DFT results

| Formula | Symmetry | System | Method | Remark | Result |
|---|---|---|---|---|---|
| Cu3 Ni2 Pt1 | Cm | (010) surface plane, d_slab = 3.9 Å | vdW-DF-C09 | doubtful | spin polarisation near the Fermi level -44.17 % |
| BaCaC2O6 | P21/m | (010) surface, 5.2 Å film | r2SCAN | - | ionization potential 6.26 eV |
| C1 V3 | Pmmn | (100) surface plane, d_slab = 6.2 Å | r2SCAN | doubtful: the run may have ended in a false, metastable or unconverged electronic or spin state | work function 4.31 eV |
| Al5 Ba1 Mg7 | Cm | neutral Al self-interstitial, relative to the pure elements, supercell of 26 atoms | MS0 | doubtful: it includes the strain energy of another functional's geometry | defect formation energy 1.10 eV |
| Ag3 Pd4 Pt1 | Pm | - | PET-OMAD-S (machine-learned potential) | - | transverse speed of sound in a polycrystal 2.029 km/s; elastic Debye temperature 273.8 K |
| Mn1 S6 Te2 | C2/m | - | r2SCAN | doubtful: so small a gap may close between the k-points | computed band gap 0.02 eV |
| F5 Fr1 Mn1 Rb1 | Pmmm | Ge-on-Mn substitution, substituted fraction x = 1/4 | r2SCAN+rVV10 | - | substitution energy 1.53 eV |
| Bi2 C1 Y4 | Fmmm | - | HSE06 | - | computed band gap 0.00 eV |
| michenerite (PdBiTe) | - | (001) surface plane, d_slab = 13.3 Å | r2SCAN+SOC | - | work function 4.50 eV |
| Cu2 Ge1 Hg1 Se2 Te2 | C2 | Cl-on-Te substitution, substituted fraction x = 1/8 | r2SCAN | - | substitution energy -0.10 eV |
| hexagonal Ni₃Sn | - | Co-on-Sn substitution, substituted fraction x = 1/6 | r2SCAN | doubtful | net spin moment of the cell 5.158 μB |
| Ag1 Ca6 Pd5 | Cmmm | neutral Pd vacancy (site 3 of 3), supercell size: 36 atoms | r2SCAN | - | density of states within about 0.4 eV of the Fermi level 0.339 states/eV per atom |